r2SCAN gives an O atom (bonded to 1 In, 1 Ga and 2 Zn; 3.11 Å from the defect) at an O vacancy (charge 0; the missing O was bonded to 3 In; nearest metals In at 1.7 Å, In at 1.9 Å, In at 2.0 Å, Zn at 3.1 Å and Zn at 3.4 Å) in low-density amorphous InGaZnO₄ (4.75 g/cm³) (remark: not checked against measurements; a learned potential made the glass; with the core hole its sign may differ) an initial-state O 1s binding energy relative to the average for oxygen in the defect-free film of 0.62 eV and an initial-state ΔBE(O 1s) vs. the same atom without the defect of 0.17 eV.